DFT results

scalar-relativistic LDA gives the Al–Mo pair (neutral atoms, isolated) (lowest-energy state found, with respect to the isolated atoms) (remark: not checked against measurements) an energy relative to the separated atoms at R = 0.5 Å of 1064.3 eV, an energy relative to the separated atoms at R = 0.6 Å of 594.4 eV, an energy relative to the separated atoms at R = 0.7 Å of 361.2 eV, an energy relative to the separated atoms at R = 0.8 Å of 232.4 eV, an energy relative to the separated atoms at R = 0.9 Å of 152.7 eV and an energy relative to the separated atoms at R = 1 Å of 99.53 eV.
scalar-relativistic r2SCAN predicts that an isolated pair of neutral Rb and Au atoms (lowest electronic state found, relative to the separate atoms) (remark: not checked against measurements) has an energy relative to the separated atoms at R = 0.35 Å of 9940.6 eV, an energy relative to the separated atoms at R = 0.4 Å of 6856.9 eV, an energy relative to the separated atoms at R = 0.45 Å of 4827.5 eV, an energy relative to the separated atoms at R = 0.5 Å of 3428.6 eV, an energy relative to the separated atoms at R = 0.6 Å of 1838.8 eV and an energy relative to the separated atoms at R = 0.7 Å of 1069.0 eV.
scalar-relativistic LDA gives the Cu–Ge pair (neutral atoms, isolated) (lowest-energy state found, with respect to the isolated atoms) (remark: not checked against measurements) an energy relative to the separated atoms at R = 0.6 Å of 800.2 eV, an energy relative to the separated atoms at R = 0.7 Å of 462.5 eV, an energy relative to the separated atoms at R = 0.8 Å of 274.8 eV, an energy relative to the separated atoms at R = 0.9 Å of 163.5 eV, an energy relative to the separated atoms at R = 1 Å of 95.38 eV and an energy relative to the separated atoms at R = 1.1 Å of 56.32 eV.
scalar-relativistic Hartree-Fock gives the Cl–Cr pair (neutral atoms, isolated) (lowest-energy state found, with respect to the isolated atoms) (remark: not checked against measurements) an energy relative to the separated atoms at R = 1.1 Å of 48.95 eV, an energy relative to the separated atoms at R = 1.2 Å of 33.31 eV, an energy relative to the separated atoms at R = 1.3 Å of 22.56 eV, an energy relative to the separated atoms at R = 1.4 Å of 14.48 eV, an energy relative to the separated atoms at R = 1.5 Å of 8.685 eV and an energy relative to the separated atoms at R = 1.6 Å of 4.598 eV.
scalar-relativistic Hartree-Fock predicts that an isolated pair of neutral Ga and Rb atoms (lowest electronic state found, relative to the separate atoms) (remark: not checked against measurements) has an energy relative to the separated atoms at R = 0.6 Å of 1049.9 eV, an energy relative to the separated atoms at R = 0.7 Å of 581.4 eV, an energy relative to the separated atoms at R = 0.8 Å of 339.3 eV, an energy relative to the separated atoms at R = 0.9 Å of 210.8 eV, an energy relative to the separated atoms at R = 1 Å of 137.7 eV and an energy relative to the separated atoms at R = 1.1 Å of 92.92 eV.
scalar-relativistic LDA gives an isolated pair of neutral Co and Pb atoms (lowest electronic state found, relative to the separate atoms) (remark: not checked against measurements) an energy relative to the separated atoms at R = 0.8 Å of 476.2 eV and an energy relative to the separated atoms at R = 0.9 Å of 292.9 eV.
scalar-relativistic r2SCAN predicts that an isolated pair of neutral O and Si atoms (lowest electronic state found, relative to the separate atoms) (remark: not checked against measurements) has an energy relative to the separated atoms at R = 0.1 Å of 8485.2 eV, an energy relative to the separated atoms at R = 0.125 Å of 5959.7 eV, an energy relative to the separated atoms at R = 0.15 Å of 4408.5 eV, an energy relative to the separated atoms at R = 0.2 Å of 2663.9 eV, an energy relative to the separated atoms at R = 0.25 Å of 1720.4 eV and an energy relative to the separated atoms at R = 0.3 Å of 1147.6 eV.
scalar-relativistic ωB97M-V predicts that the Ti–Ir pair (neutral atoms, isolated) (lowest-energy state found, with respect to the isolated atoms) (remark: not checked against measurements) has an energy relative to the separated atoms at R = 0.7 Å of 679.6 eV, an energy relative to the separated atoms at R = 0.8 Å of 386.5 eV and an energy relative to the separated atoms at R = 0.9 Å of 224.8 eV.
scalar-relativistic MP2 gives the Zn–Se pair (neutral atoms, isolated) (lowest-energy state found, with respect to the isolated atoms) (remark: not checked against measurements) an energy relative to the separated atoms at R = 0.35 Å of 4509.6 eV, an energy relative to the separated atoms at R = 0.4 Å of 3099.4 eV, an energy relative to the separated atoms at R = 0.45 Å of 2223.8 eV, an energy relative to the separated atoms at R = 0.5 Å of 1625.6 eV, an energy relative to the separated atoms at R = 0.6 Å of 903.3 eV and an energy relative to the separated atoms at R = 0.7 Å of 531.5 eV.
scalar-relativistic ωB97M-V gives an isolated pair of neutral B and Hg atoms (lowest electronic state found, relative to the separate atoms) (remark: not checked against measurements) an energy relative to the separated atoms at R = 0.5 Å of 656.0 eV, an energy relative to the separated atoms at R = 0.6 Å of 378.9 eV, an energy relative to the separated atoms at R = 0.7 Å of 222.6 eV, an energy relative to the separated atoms at R = 0.8 Å of 132.6 eV, an energy relative to the separated atoms at R = 0.9 Å of 80.93 eV and an energy relative to the separated atoms at R = 1 Å of 50.55 eV.
scalar-relativistic CCSD(T) predicts that the Rh–Ir pair (neutral atoms, isolated) (lowest-energy state found, with respect to the isolated atoms) (remark: not checked against measurements; lacks spin-orbit coupling, which matters here) has an energy relative to the separated atoms at R = 1.8 Å of 0.843 eV, an energy relative to the separated atoms at R = 2 Å of -2.049 eV and an energy relative to the separated atoms at R = 2.2 Å of -2.904 eV.
scalar-relativistic r2SCAN predicts that the Os–Pt pair (neutral atoms, isolated) (lowest-energy state found, with respect to the isolated atoms) (remark: not checked against measurements) has an energy relative to the separated atoms at R = 1 Å of 310.2 eV.
scalar-relativistic Hartree-Fock gives the Au–Pb pair (neutral atoms, isolated) (lowest-energy state found, with respect to the isolated atoms) (remark: not checked against measurements; lacks spin-orbit coupling, which matters here) an energy relative to the separated atoms at R = 1.2 Å of 173.1 eV, an energy relative to the separated atoms at R = 1.3 Å of 114.0 eV, an energy relative to the separated atoms at R = 1.4 Å of 74.38 eV, an energy relative to the separated atoms at R = 1.5 Å of 48.49 eV, an energy relative to the separated atoms at R = 1.6 Å of 31.50 eV and an energy relative to the separated atoms at R = 1.8 Å of 12.77 eV.
scalar-relativistic r2SCAN gives an isolated pair of neutral Mo and Hg atoms (lowest electronic state found, relative to the separate atoms) (remark: not checked against measurements) an energy relative to the separated atoms at R = 0.4 Å of 7688.8 eV, an energy relative to the separated atoms at R = 0.45 Å of 5361.8 eV, an energy relative to the separated atoms at R = 0.5 Å of 3823.6 eV, an energy relative to the separated atoms at R = 0.6 Å of 2098.1 eV, an energy relative to the separated atoms at R = 0.7 Å of 1223.6 eV and an energy relative to the separated atoms at R = 0.8 Å of 726.7 eV.
scalar-relativistic ωB97M-V gives the Cu–Re pair (neutral atoms, isolated) (lowest-energy state found, with respect to the isolated atoms) (remark: not checked against measurements) an energy relative to the separated atoms at R = 0.35 Å of 7671.9 eV, an energy relative to the separated atoms at R = 0.4 Å of 5172.5 eV, an energy relative to the separated atoms at R = 0.45 Å of 3615.4 eV, an energy relative to the separated atoms at R = 0.5 Å of 2595.1 eV, an energy relative to the separated atoms at R = 0.6 Å of 1382.3 eV and an energy relative to the separated atoms at R = 0.7 Å of 746.8 eV.
scalar-relativistic LDA predicts that an isolated pair of neutral Ar and Sc atoms (lowest electronic state found, relative to the separate atoms) (remark: not checked against measurements) has an energy relative to the separated atoms at R = 1.8 Å of 3.861 eV, an energy relative to the separated atoms at R = 2 Å of 1.570 eV, an energy relative to the separated atoms at R = 2.2 Å of 0.603 eV, an energy relative to the separated atoms at R = 2.4 Å of 0.228 eV, an energy relative to the separated atoms at R = 2.6 Å of 0.090 eV and an energy relative to the separated atoms at R = 2.8 Å of 0.033 eV.
scalar-relativistic r2SCAN predicts that the Kr–Tc pair (neutral atoms, isolated) (lowest-energy state found, with respect to the isolated atoms) (remark: not checked against measurements; r2SCAN's free Tc atom has a configuration that isn't the lowest in CCSD(T)) has an energy relative to the separated atoms at R = 1 Å of 192.9 eV, an energy relative to the separated atoms at R = 1.1 Å of 124.4 eV, an energy relative to the separated atoms at R = 1.2 Å of 81.56 eV, an energy relative to the separated atoms at R = 1.3 Å of 54.04 eV, an energy relative to the separated atoms at R = 1.4 Å of 35.91 eV and an energy relative to the separated atoms at R = 1.5 Å of 24.02 eV.
scalar-relativistic PBE0 predicts that the Ag–I pair (neutral atoms, isolated) (lowest-energy state found, with respect to the isolated atoms) (remark: not checked against measurements) has an energy relative to the separated atoms at R = 1.4 Å of 46.03 eV, an energy relative to the separated atoms at R = 1.5 Å of 29.20 eV, an energy relative to the separated atoms at R = 1.6 Å of 18.18 eV, an energy relative to the separated atoms at R = 1.8 Å of 6.014 eV, an energy relative to the separated atoms at R = 2 Å of 0.621 eV and an energy relative to the separated atoms at R = 2.2 Å of -1.666 eV.
scalar-relativistic r2SCAN gives the S–Hf pair (neutral atoms, isolated) (lowest-energy state found, with respect to the isolated atoms) (remark: not checked against measurements) an energy relative to the separated atoms at R = 0.6 Å of 864.6 eV, an energy relative to the separated atoms at R = 0.7 Å of 507.4 eV and an energy relative to the separated atoms at R = 0.8 Å of 313.1 eV.
scalar-relativistic MP2 gives the Al–Ba pair (neutral atoms, isolated) (lowest-energy state found, with respect to the isolated atoms) (remark: not checked against measurements) an energy relative to the separated atoms at R = 2.2 Å of 2.459 eV, an energy relative to the separated atoms at R = 2.4 Å of 1.138 eV and an energy relative to the separated atoms at R = 2.6 Å of 0.304 eV.
scalar-relativistic LDA predicts that the P–Ga pair (neutral atoms, isolated) (lowest-energy state found, with respect to the isolated atoms) (remark: not checked against measurements) has an energy relative to the separated atoms at R = 1.1 Å of 40.82 eV, an energy relative to the separated atoms at R = 1.2 Å of 25.86 eV, an energy relative to the separated atoms at R = 1.3 Å of 15.80 eV, an energy relative to the separated atoms at R = 1.4 Å of 8.991 eV, an energy relative to the separated atoms at R = 1.5 Å of 4.433 eV and an energy relative to the separated atoms at R = 1.6 Å of 1.462 eV.
scalar-relativistic ωB97M-V predicts that the Cu–I pair (neutral atoms, isolated) (lowest-energy state found, with respect to the isolated atoms) (remark: not checked against measurements) has an energy relative to the separated atoms at R = 1.3 Å of 38.12 eV, an energy relative to the separated atoms at R = 1.4 Å of 23.48 eV, an energy relative to the separated atoms at R = 1.5 Å of 13.95 eV, an energy relative to the separated atoms at R = 1.6 Å of 7.683 eV, an energy relative to the separated atoms at R = 1.8 Å of 0.853 eV and an energy relative to the separated atoms at R = 2 Å of -1.967 eV.
scalar-relativistic CCSD(T) predicts that an isolated pair of neutral Si and Pd atoms (lowest electronic state found, relative to the separate atoms) (remark: not checked against measurements) has an energy relative to the separated atoms at R = 0.5 Å of 1202.8 eV, an energy relative to the separated atoms at R = 0.6 Å of 686.3 eV, an energy relative to the separated atoms at R = 0.7 Å of 417.3 eV, an energy relative to the separated atoms at R = 0.9 Å of 162.5 eV, an energy relative to the separated atoms at R = 1 Å of 98.40 eV and an energy relative to the separated atoms at R = 1.1 Å of 59.26 eV.
scalar-relativistic PBE0 predicts that an isolated pair of neutral N and Ar atoms (lowest electronic state found, relative to the separate atoms) (remark: not checked against measurements) has an energy relative to the separated atoms at R = 2.4 Å of 0.386 eV, an energy relative to the separated atoms at R = 2.6 Å of 0.183 eV, an energy relative to the separated atoms at R = 2.8 Å of 0.082 eV and an energy relative to the separated atoms at R = 3 Å of 0.034 eV.
scalar-relativistic MP2 predicts that the He–Kr pair (neutral atoms, isolated) (lowest-energy state found, with respect to the isolated atoms) (remark: the same calculation in r2SCAN missed its lab check on noble gases' repulsion below 80 eV) has an energy relative to the separated atoms at R = 0.7 Å of 72.95 eV, an energy relative to the separated atoms at R = 0.8 Å of 48.97 eV, an energy relative to the separated atoms at R = 1 Å of 25.66 eV, an energy relative to the separated atoms at R = 1.1 Å of 18.95 eV, an energy relative to the separated atoms at R = 1.2 Å of 13.99 eV and an energy relative to the separated atoms at R = 1.3 Å of 10.27 eV.
scalar-relativistic r2SCAN gives the P–Zr pair (neutral atoms, isolated) (lowest-energy state found, with respect to the isolated atoms) (remark: not checked against measurements) an energy relative to the separated atoms at R = 0.2 Å of 10991.7 eV, an energy relative to the separated atoms at R = 0.25 Å of 6734.8 eV, an energy relative to the separated atoms at R = 0.3 Å of 4394.1 eV, an energy relative to the separated atoms at R = 0.35 Å of 3035.3 eV, an energy relative to the separated atoms at R = 0.4 Å of 2190.7 eV and an energy relative to the separated atoms at R = 0.45 Å of 1597.6 eV.
scalar-relativistic LDA gives the C–Ar pair (neutral atoms, isolated) (lowest-energy state found, with respect to the isolated atoms) (remark: not checked against measurements) an energy relative to the separated atoms at R = 2.4 Å of -0.322 eV.
scalar-relativistic CCSD(T) predicts that an isolated pair of neutral O and Xe atoms (lowest electronic state found, relative to the separate atoms) (remark: not checked against measurements) has an energy relative to the separated atoms at R = 1.8 Å of 0.629 eV, an energy relative to the separated atoms at R = 2 Å of 0.537 eV, an energy relative to the separated atoms at R = 2.2 Å of 0.811 eV, an energy relative to the separated atoms at R = 2.4 Å of 0.413 eV, an energy relative to the separated atoms at R = 2.6 Å of 0.195 eV and an energy relative to the separated atoms at R = 2.8 Å of 0.079 eV.
scalar-relativistic CCSD(T) gives the Re–Bi pair (neutral atoms, isolated) (lowest-energy state found, with respect to the isolated atoms) (remark: not checked against measurements) an energy relative to the separated atoms at R = 1 Å of 371.2 eV and an energy relative to the separated atoms at R = 1.1 Å of 240.1 eV.
scalar-relativistic LDA predicts that the Mn–Rh pair (neutral atoms, isolated) (lowest-energy state found, with respect to the isolated atoms) (remark: not checked against measurements) has an energy relative to the separated atoms at R = 1.2 Å of 33.57 eV, an energy relative to the separated atoms at R = 1.3 Å of 17.80 eV, an energy relative to the separated atoms at R = 1.4 Å of 8.606 eV, an energy relative to the separated atoms at R = 1.5 Å of 3.387 eV, an energy relative to the separated atoms at R = 1.6 Å of -0.224 eV and an energy relative to the separated atoms at R = 1.8 Å of -3.364 eV.
scalar-relativistic CCSD(T) gives an isolated pair of neutral Sr and Te atoms (lowest electronic state found, relative to the separate atoms) (remark: not checked against measurements) an energy relative to the separated atoms at R = 0.9 Å of 382.3 eV, an energy relative to the separated atoms at R = 1 Å of 252.3 eV, an energy relative to the separated atoms at R = 1.1 Å of 172.2 eV, an energy relative to the separated atoms at R = 1.2 Å of 119.8 eV, an energy relative to the separated atoms at R = 1.3 Å of 83.56 eV and an energy relative to the separated atoms at R = 1.4 Å of 58.24 eV.
scalar-relativistic LDA gives the Zn–Hf pair (neutral atoms, isolated) (lowest-energy state found, with respect to the isolated atoms) (remark: not checked against measurements; lacks spin-orbit coupling, which matters here) an energy relative to the separated atoms at R = 1.6 Å of 11.03 eV, an energy relative to the separated atoms at R = 1.8 Å of 4.467 eV, an energy relative to the separated atoms at R = 2 Å of 1.328 eV, an energy relative to the separated atoms at R = 2.2 Å of -0.110 eV, an energy relative to the separated atoms at R = 2.4 Å of -0.692 eV and an energy relative to the separated atoms at R = 2.6 Å of -0.849 eV.